crystal & system & method & remark & ΔH(298 K) relative to separated reactants [kJ/mol] \\
\hline
complex formed between Si(CH$_{3}$)$_{3}$(OCH$_{3}$) and Si(OH)(NH$_{2}$)$_{3}$ before they react in the gas phase to yield Si(CH$_{3}$)$_{3}$(OSi(NH$_{2}$)$_{3}$) and CH$_{3}$OH & singlet; second reactant: a molecular model of a silanol on nitride; surface modeled: silicon nitride & r2SCAN-D4//ωB97X-D3(BJ) & not checked against measurements & -30.1 \\
the reactant complex of the gas-phase reaction MoOF4 + cyclo[NHSiH2NHSiH2] → MoO(cyclo[NSiH2NHSiH2])F3 + HF & singlet; second reactant: a molecular model of a silazane ring of two Si; surface modeled: silicon nitride & ωB97M-V//ωB97X-D3(BJ) & not checked against measurements; a structure keeps a stray imaginary mode & -79.1 \\